Computed values

At the SCAN level, trigonal VMo2TaSe8 (space group P3m1) (uniaxial strain ∥ [11-20]: +1.5%) shows a total magnetic moment per atom of 0.14 Bohr magnetons per atom.

According to DFT-PBEsol, orthorhombic CoCd2 (space group Fddd) has a total magnetic moment per atom of 0.36 Bohr magnetons per atom.

At the v2-sregTM level, tetragonal Cs2OsCl2Br4 (space group I4/mmm) shows a total magnetic moment per atom of 0.22 Bohr magnetons per atom.

According to SCAN+rVV10, tetragonal Fe2ZnGa (space group I4/mmm) has a total magnetic moment per atom of 0.00 Bohr magnetons per atom.

Experiment gives Co (P63/mmc) a saturation moment per atom of 1.7 μB (0 K). At the SOGGA level, hcp cobalt (AFM ↑↑↓↓) shows a total magnetic moment per atom of 0.00 Bohr magnetons per atom.

At the DFT-HSE06 level, cubic EuPd3B (space group Pm-3m) shows a total magnetic moment per atom of 1.44 Bohr magnetons per atom.

According to optB88-vdW, cubic TaFe2 (space group Fd-3m) has a total magnetic moment per atom of 0.79 Bohr magnetons per atom.

At the DFT-PBEsol level, CrWO4 (space group P-1) shows a total magnetic moment per atom of 0.50 Bohr magnetons per atom.

In the lab, Mn3Ge (D0_22, I4/mmm) shows a saturation moment per atom of 0.23 μB (298 K, composition Mn3.4Ge). According to DFT-r2SCAN, cubic Mn3Ge (space group Pm-3m) has a total magnetic moment per atom of 2.33 Bohr magnetons per atom.

According to r²SCAN+D3(BJ), VHfSe3Te (space group Pm) has a total magnetic moment per atom of 0.22 Bohr magnetons per atom.

According to MS0, hexagonal Fe2AsTe (space group P63/mmc) has a total magnetic moment per atom of 0.62 Bohr magnetons per atom.

At the DFT-r2SCAN level, Mg3HfCo8 (space group P3m1) shows a total magnetic moment per atom of 0.95 Bohr magnetons per atom.

According to DFT-r2SCAN, HfMnAuRh (space group F-43m) (on the lattice of HfMnIrRh) has a total magnetic moment per atom of 1.15 Bohr magnetons per atom.

According to DFT-HSE06, trigonal Ba2CoZnO2S2 (space group P3m1) (+3.6% equibiaxial strain in (0001)) has a total magnetic moment per atom of 0.38 Bohr magnetons per atom.

At the MN12-SX level, Sr2HfMoO6 (space group Fm-3m) (on the lattice of Ba2HfMoO6) shows a total magnetic moment per atom of 0.20 Bohr magnetons per atom.

At the DFT-r2SCAN level, rhombohedral Mn3NiSi4 (space group R3) shows a total magnetic moment per atom of 0.62 Bohr magnetons per atom.